Within DFT (r2SCAN), MgTi4N5 (I4/m) is found to have a surface energy of the lowest termination of the easiest face of 1.45 J/m² and a work function of the lowest termination of the easiest face of 2.74 eV.
Within DFT (r2SCAN), NiSc2Si (P2_1/m, no. 11) is found to have a surface energy of the lowest termination of the easiest face of 1.13 J/m² and a work function of the lowest termination of the easiest face of 3.26 eV.